amorphous SiO2 of ordinary density, built by bond switching, one H2 molecule, at one cell's bottleneck, in a ring of 9 Si and 9 O atoms, centred 2.13 Å from the nearest atom of the undisturbed glass, closest contact H to O 2.24 Å
functional: r²SCAN+rVV10
remark: this method missed its lab check on average over such films; the glass is a bond-switching model
E<sub>a</sub> for permeation (highest transition state on the easiest route through the glass vs. the free gas): 0.41 eV
E<sub>a</sub> for diffusion (highest transition state on the easiest route through the glass vs. the most stable site): 0.53 eV
ZPE correction to the activation energy of permeation: 0.11 eV

amorphous sp²-bonded BN, one Ne atom, at one cell's bottleneck, in a ring of 7 B and 7 N atoms, centred 2.01 Å from the nearest atom of the undisturbed glass, closest contact Ne to N 2.27 Å
functional: rev-vdW-DF2 on r²SCAN+rVV10 geometries
remark: not checked against measurements; the glass is a bond-switching model
E<sub>a</sub> for permeation (highest transition state on the easiest route through the glass vs. the free gas): 2.03 eV
E<sub>a</sub> for diffusion (highest transition state on the easiest route through the glass vs. the most stable site): 2.18 eV